First-principles data

crystal  system  method  remark  ¹⁷O NMR quadrupolar coupling parameter C_Q [MHz]  EFG tensor asymmetry
amorphous InGaZnO4  O atom (of a hydroxyl; neighbours Ga at 1.90 Å (which has 4 O), In at 2.32 Å (6 O); H at 0.982 Å; 0.98 Å from the defect) at interstitial H (charge -1; as a hydroxyl; nearest metals Ga at 2.4 Å, Zn at 2.6 Å, In at 2.8 Å, Ga at 3.1 Å and Zn at 3.3 Å)  HSE06 on r2SCAN geometries  such values missed their lab check; a learned potential made the glass; metals trap two of the electrons, and in HSE06 such forms are almost never as stable as charge +1; includes a lasting rearrangement of the glass  7.46  0.61